formula  space group  case  theory  result
Pb3Sn2HgTe6  P-1  Bi substituting for Te (next to 3 Pb and 3 Sn), 1 in 18  PBEsol  average DOS within approximately ±0.4 eV of the Fermi level 0.333 states/eV per atom
tetragonal Ge2 Ni1 Pt1 Rh2  P-4m2, #115  -  r2SCAN  average DOS within approximately ±0.4 eV of the Fermi level 0.416 states/eV per atom; RhPtGe–RhNiGe mixing energy (F-43m endmembers as reference) 13.07 meV per atom